First-principles data

Task: estimate the HSE06 result for nickel monoaluminide (NiAl) (Pmmn).
Answer: electronic density of states near the Fermi level (within about 0.2 eV) 0.350 states/eV per atom and average Fermi velocity 8.713 10⁵ m/s

Q: What does SCAN give for BAl3SbAs3 (P3m1)?
A: The electronic density of states near the Fermi level (within about 0.2 eV) is 0.065 states/eV per atom.

Task: estimate the HSEsol result for EuLaPo2 (P4/mmm) (+0.75% shear strain between [001] and [100]).
Answer: electronic density of states near the Fermi level (within about 0.2 eV) 0.324 states/eV per atom, spin polarisation near the Fermi level 3.16 %, largest local spin magnetic moment μ_spin 6.988 μB, elastic strain energy 0.086 meV per atom and shear stress τ 0.102 GPa

Q: What does r²SCAN+rVV10 give for IrPt2Al3 (Cmmm) (on the lattice of IrCu2Al3)?
A: The electronic density of states near the Fermi level (within about 0.2 eV) is 0.415 states/eV per atom.

Q: What does r²SCAN give for Ag4AuNi (P4/mmm)?
A: The electronic density of states near the Fermi level (within about 0.2 eV) is 0.426 states/eV per atom.

Task: estimate the PBEsol result for AuBa2CoN (P4/mmm) (at 1.5 GPa).
Answer: electronic density of states near the Fermi level (within about 0.2 eV) 0.444 states/eV per atom

Task: estimate the PBEsol result for CoCu8 (I4/mmm).
Answer: electronic density of states near the Fermi level (within about 0.2 eV) 0.713 states/eV per atom, spin polarisation near the Fermi level -56.62 %, isotropic shear modulus μ (Hill approximation) 63.16 GPa, Young's modulus E in the Hill approximation 168.9 GPa, C11 282.2 GPa and C12 84.37 GPa

Task: estimate the r²SCAN+SOC result for ordered W0.5Mo0.5 (C2/m).
Answer: electronic density of states near the Fermi level (within about 0.2 eV) 0.458 states/eV per atom

Q: What does r²SCAN give for Nb6TiZr2 (Fmmm) (at 6 GPa)?
A: The electronic density of states near the Fermi level (within about 0.2 eV) is 1.482 states/eV per atom.

Task: estimate the PBEsol result for Al3Cu2Rh (P-3m1).
Answer: electronic density of states near the Fermi level (within about 0.2 eV) 0.229 states/eV per atom, isotropic shear modulus μ (Hill approximation) 63.59 GPa, Young's modulus E in the Hill approximation 168.3 GPa, C11 273.2 GPa, C12 121.7 GPa and C13 81.76 GPa

Q: What does HSE03+SOC give for ZrWSi (Ima2)?
A: The electronic density of states near the Fermi level (within about 0.2 eV) is 0.401 states/eV per atom.

Task: estimate the PBEsol result for Al2AsGaN2 (P3m1).
Answer: electronic density of states near the Fermi level (within about 0.2 eV) 0.191 states/eV per atom